Calculated properties

Al3C (#166) by DFT (r2SCAN) → hyperbolic bandwidth 0.00 eV, average interband ε₂ between 800 and 2500 nm 21
BaMnCm2S5 (I4/mcm) by DFT (r2SCAN) → in-plane (ab) hole effective mass 2.4 m_0, hole mass parallel to the c-axis 1.8 m_0
La4AsSe3 (#139) by r²SCAN+rVV10 → reflectance trough wavelength 650 nm, reflectivity at the dip 10 %
UKCsS3 (#15) by r²SCAN+rVV10 → uranium site moment 1.82 Bohr magnetons
ZnCuSc (#187) by DFT (r2SCAN) → formation enthalpy -0.30 eV atom⁻¹
MnNaKBr4 (#11) by r²SCAN+U+rVV10 shifted to the HSE06 gap → refractive index extrapolated to infinite wavelength 1.73, optical permittivity ε_opt 2.98, RI at 589 nm 1.76, Δn (long-wavelength limit) 0.020, 589 nm birefringence 0.022, Abbe coefficient 32
Ir5Sc2GeSi2 (#127) by DFT (r2SCAN) → absorptive part of the interband relative permittivity at 3 eV 17, absorptive part of the interband relative permittivity at 5 eV 13
GaCuNb6 (#200) by DFT (r2SCAN) → optical reflectivity R at 450 nm 59 %, optical reflectivity R at 550 nm 61 %, optical reflectivity R at 633 nm 65 %, optical reflectivity R at 650 nm 66 %
Ru5TiSc4 (#123) by DFT (r2SCAN) → average interband ε₂ between 800 and 2500 nm 11
Cm2O2(SO4) (C2/c) by DFT (r2SCAN) → largest magnetic moment from the spin density integrated over an atomic sphere 6.38 Bohr magnetons, energy change from the most favourable altermagnetic order to the most favourable competing order -8.8 meV per magnetic atom
Y2Ru3Zn (R-3m) by DFT (r2SCAN) → plasma energy ħω_p 4.24 eV, rms Fermi velocity ⟨v_F²⟩^(1/2) 4.67 ×10⁵ m/s, λ × ρ_0 13.5 ×10⁻¹⁶ Ω m², ħω_p,min 3.92 eV, maximum plasma frequency 4.39 eV, ρ × λ (best axis) 12.2 ×10⁻¹⁶ Ω m²
Ru2ZrIn (P4/mmm) by DFT (r2SCAN) → absorptive part of the interband relative permittivity at 3 eV 23, absorptive part of the interband relative permittivity at 5 eV 10